Calculations on the model's 40 Ti atoms bonded to six N in the electrode in a stack of o-Hf0.5Zr0.5O2 layer with a TiN(111) electrode on each side with PBEsol on r²SCAN geometries (remark: atoms' shifts narrowly missed their lab check; one small model of the interface; the stack's own moments are left out) yield a mean initial-state Ti 2p binding energy shift relative to the electrode-interior average of 0.00 eV, a lowest titanium 2p core-level binding-energy shift (initial state) from the average over the interior of the electrode of -0.14 eV and a highest titanium 2p core-level binding-energy shift (initial state) from the average over the interior of the electrode of 0.11 eV.
With r²SCAN-D4//PBE0-D3(BJ), we obtain for the gas-phase reaction GaH2(NMe2) → GaH + HNMe2 (remark: not checked against measurements) a reaction enthalpy change, ΔH_rxn (298 K) of 136.3 kJ mol⁻¹.
Calculations on the etch step *PH + HI(g) → I (on 1 P) + *PH-H (HI splitting its H-I bond) on InP(100)-(2×2), ending in P dimers with one H each (1.39 nm² supercell) with r²SCAN+rVV10 yield a r(P-H) at the TS, bond formed of 1.46 Å, a r(I-H) at the TS, bond broken of 2.44 Å and a ν_imag of the transition state (lower bound) of 46 1/cm.
Calculations on Cu substituting for Sc at the Σ3 (112)[1-10] symmetric tilt grain boundary in L12 Al3Sc (substituting for Sc 0.4 Å from the boundary plane, one solute atom per 1.64 nm²) with r2SCAN meta-GGA (remark: not checked against measurements; the solute relaxes over 1 Å off that site) yield a ΔE_seg from a substitutional site in bulk Al3Sc (negative = attractive) of -1.23 eV.
With r²SCAN-D4//ωB97X-D3(BJ), we obtain for Cu(dmap)2 + H → Cu(CH3N(CH2)CH2CH(CH3)O)(dmap) + H2 (abstraction, gas phase) (dmap: 1-dimethylamino-2-propoxide) (remark: the same calculation in ωB97M-V missed its lab check on activation energies; spin-contaminated) an activation enthalpy at 298 K relative to the separated reactants on the singlet surface of -30.2 kJ mol⁻¹.
Calculations on the decomposition of surface-bound SiClCH3 to surface-bound CH3 and SiCl on silicon-terminated tetragonal MoSi2(112) with RPBE//rev-vdW-DF2 (remark: not checked against measurements; the surface itself rearranges) yield a reaction energy for separately adsorbed reactants and products of -0.21 eV.
Calculations on an unsupported Ø 1.21 nm nanowire with [100] axial orientation, made of tetragonal niobium phosphide (space group #109) (wire stoichiometry Nb12P12, 24 atoms in the 1D unit cell, temperature 300 K, axial current flow) with PBEsol on rescaled r²SCAN geometries (remark: not checked against measurements) yield a ballistic conductance at E − EF = -0.2 eV of 5.15 G₀, a ballistic conductance at E − EF = -0.1 eV of 5.46 G₀, a ballistic conductance at E − EF = +0.1 eV of 7.17 G₀ and a ballistic conductance at E − EF = +0.2 eV of 7.33 G₀.
With rev-vdW-DF2, we obtain for an ordered monolayer of the sulfonic acid C12H26O3S (R-SO3H → RSO3* + H*, R = dodecyl, H* on a surface anion) on bare anatase TiO2(101) slab (2.58 molecules per square nanometre, with 1 in the computational cell) a number of gauche dihedrals in the tail chains of 0 per cell, an average number of bonds between adsorbate and surface, Nb of 2 per molecule and a mean molecule–substrate oxygen–titanium bond distance of 2.09 Å.